DFT results

When NaCl3 [Pnma] is calculated with r2SCAN, the hydrostatic pressure coefficient of the energy gap is 14.0 meV/GPa, the theoretical V(dE_g/dV) is -0.22 eV, the theoretical V(∂Eg^dir/∂V) is -0.17 eV and the incompressibility K is 15.4 GPa.
When La2MgCSb [P4/mmm] is calculated with r2SCAN, the N(EF) with SOC is 0.38 per eV per atom.